DFT results

With PW91, we obtain for C3 Ge1 Si3 Sn1 [Pm] (uniaxial strain ∥ [001]: +1.5%) a density of states within about 0.4 eV of the Fermi energy of 0.098 states/eV per atom. With LDA, we obtain for Ta3VC4 [Cmmm] (remark: doubtful: it includes the strain energy of another functional's geometry) a ΔE vs. P21/m order of 0.276 meV per atom. With vdW-DF2, we obtain for Ca1 Ga2 Mn2 [I4/mmm] a density of states within about 0.2 eV of the Fermi energy of 0.834 states/eV per atom, a spin polarization near the Fermi level of -54.42 % and a highest spin magnetic moment among all atomic sites of 3.024 μ_B. Calculations on PtSi [P4/nmm] with MS2 yield a density of states within about 0.2 eV of the Fermi energy of 0.122 states/eV per atom. With HSE06, we obtain for Ga1 In1 P1 Sb1 [R3m] a calculated smallest direct gap of 0.464 eV. With PBE, we obtain for Ga3 Pt4 Zn3 [P2/m] a volume of 17 Å^3/atom. With PBEsol, we obtain for As2 Ba1 [P6/mmm] a formation energy per atom of -0.8 eV/atom. With PBEsol, we obtain for a 2D sheet of S1 Se1 W1 (strained +1.6% along both in-plane axes) (remark: doubtful) an EA of 3.7 eV.